Calculated properties

Crystal; Space group; Case; Functional; Remark; Result
Pb2ZrTiO6; P4mm; -4.5% biaxial strain in the (001) plane, other dimensions held; GGA-PBEsol; -; "strain energy per atom 64.04 meV/atom; mean in-plane stress (negative in compression) -18.65 GPa"
SnTiSe4; P3m1; ε_biax = +2% in the (0001) plane, all other strains zero; PET-MAD-S 1.6+D3(BJ) (machine-learned potential); -; "strain energy per atom 8.566 meV/atom; mean in-plane stress (negative in compression) 2.690 GPa"
Sn4Ge2SeTe5; P3m1; under biaxial strain of -1.5% in the (0001) plane; GGA-PBEsol; -; "strain energy per atom 3.167 meV/atom; mean in-plane stress (negative in compression) -1.093 GPa"
Nb3Zr; Cmmm; under biaxial strain of +2.4% in the (001) plane; PET-OMat-S (machine-learned potential); -; "strain energy per atom 8.719 meV/atom; mean in-plane stress (negative in compression) 3.080 GPa"
Ga7P3Sb4; R3m; uniaxial [0001] strain of +1%; GGA-PBEsol; -; "strain energy per atom 0.818 meV/atom; tension-positive uniaxial stress 1.155 GPa"
InVC2; P3m1; -1% uniaxial strain along [0001]; PET-MAD-S 1.6 (machine-learned potential); -; "strain energy per atom 0.774 meV/atom; tension-positive uniaxial stress -1.706 GPa"
ScLaSi2O7; C2; under biaxial strain of +0.8% in the (010) plane; PET-MAD-S 1.6+D3(BJ) (machine-learned potential); -; "strain energy per atom 1.183 meV/atom; mean in-plane stress (negative in compression) 1.908 GPa"
WMoS4; Cm; -1.2% biaxial strain in the (100) plane; PET-OMAD-S+D3(BJ) (machine-learned potential); -; "strain energy per atom 4.853 meV/atom; mean in-plane stress (negative in compression) -4.034 GPa"
GaAl3As4; P2/m; +2% biaxial strain in the (100) plane, other dimensions held; SevenNet-l3i5 (machine-learned potential); -; "strain energy per atom 6.575 meV/atom; mean in-plane stress (negative in compression) 2.674 GPa"
CuNi; I4_1/amd; under biaxial strain of +2.25% in the (001) plane; MACE-MPA-0 (machine-learned potential); -; "strain energy per atom 4.747 meV/atom; mean in-plane stress (negative in compression) 2.814 GPa"
NiLaSi; I4_1md; ε_biax = -4.5% in the (001) plane, all other strains zero; PET-OMat-S (machine-learned potential); -; "strain energy per atom 53.84 meV/atom; mean in-plane stress (negative in compression) -10.23 GPa"
Cd5S2SeTe2; I-4m2; uniaxial [001] strain of +2.4%; SevenNet-l3i5 (machine-learned potential); -; "strain energy per atom 1.250 meV/atom; tension-positive uniaxial stress 0.563 GPa"
CuPt-ordered In2AsSb; R3m; under biaxial strain of +1.5% in the (10-10) plane; CHGNet 0.3.0 (machine-learned potential); -; "strain energy per atom 0.074 meV/atom; mean in-plane stress (negative in compression) 0.057 GPa"
TiWMoHfO8; Pmmm; under biaxial strain of -1% in the (100) plane; PET-OMat-S (machine-learned potential); doubtful: it relaxed to a cell whose proportions differ from the given one's by over 8%; "strain energy per atom 2.270 meV/atom; mean in-plane stress (negative in compression) -3.058 GPa"
NbZrHf2O8; Pmm2; +1.5% axial strain along [100] at fixed cross-section; GGA-PBE; -; "strain energy per atom 2.656 meV/atom; tension-positive uniaxial stress 5.253 GPa"
KLiSe; P4/nmm; -0.8% uniaxial strain along [100]; PBE+D4; -; "strain energy per atom 0.218 meV/atom; tension-positive uniaxial stress -0.365 GPa"
SrI2; Pnma; -0.75% uniaxial strain along [100]; PET-MAD-S 1.6 (machine-learned potential); -; "strain energy per atom 0.176 meV/atom; tension-positive uniaxial stress -0.175 GPa"
Cu3AsS4; Pmn2_1; under biaxial strain of -0.8% in the (001) plane; GGA-PBE; -; "strain energy per atom 1.247 meV/atom; mean in-plane stress (negative in compression) -1.213 GPa"
SiGe; R-3m; -2% uniaxial strain along [11-20]; GFN1-xTB (tight binding); -; "strain energy per atom 3.195 meV/atom; tension-positive uniaxial stress -2.183 GPa"
hcp Ag; P63/mmc; +0.75% biaxial strain in the (11-20) plane; SevenNet-0 (machine-learned potential); -; "strain energy per atom 0.564 meV/atom; mean in-plane stress (negative in compression) 0.669 GPa"
V4SrNa2O12; P4/nbm; uniaxial [110] strain of -3%; MACE-MPA-0 (machine-learned potential); -; "strain energy per atom 2.503 meV/atom; tension-positive uniaxial stress -1.713 GPa"
Sn4Pb2SSe5; Cm; uniaxial [001] strain of -1%; r²SCAN; -; "strain energy per atom 0.314 meV/atom; tension-positive uniaxial stress -0.291 GPa"
InNbO4 (indium orthoniobate); Cmmm; under biaxial strain of +1% in the (001) plane; CHGNet 0.3.0 (machine-learned potential); -; "strain energy per atom 1.920 meV/atom; mean in-plane stress (negative in compression) 2.341 GPa"
Al2MnTe4; Fmm2; under biaxial strain of -1.6% in the (001) plane; MACE-MPA-0 (machine-learned potential); -; "strain energy per atom 3.087 meV/atom; mean in-plane stress (negative in compression) -0.980 GPa"